Bi3La4Te (P2/c, No. 13), (100) in-plane biaxial strain of +0.5% / MACE-MPA-0 (machine-learned potential) / strain energy E_s: 0.412 meV atom⁻¹ / mean biaxial stress (tension positive): 0.357 GPa
RuGaO4 (P21/c) / DFT-PBEsol / density of states within about 0.4 eV of the Fermi energy: 0.572 states/eV per atom / spin polarization ratio near the Fermi energy: -8.69 % / maximum site-projected spin moment: 0.427 μ_B
AlCr2C (R3m, No. 160) / DFT-r2SCAN / formation energy per atom: -0.08 eV per atom
Mg2Sn5ZnO8 (P4mm) / TM / calculated band gap: 0.76 eV
Ta3HfSi2Ge2 (Pm, No. 6) / WC / density of states within about 0.2 eV of the Fermi energy: 0.544 states/eV per atom
ordered Al0.5Ga0.5N (P3m1, No. 156), -2.4% uniaxial deformation along [0001] / DFT-PBEsol / strain energy E_s: 6.749 meV atom⁻¹ / axial stress under uniaxial loading (tensile positive): -8.004 GPa / hole effective mass (harmonic mean over directions): 0.769 m_0
cubic LaAlO3 (Pm-3m) / DFT-r2SCAN / median optical transition energy E_med: 9.506 eV
Co8TiY3 (R3m, No. 160) / PET-OMat-S (machine-learned potential) (remark: without LO-TO splitting) / top zone-centre optical mode: 274 cm^-1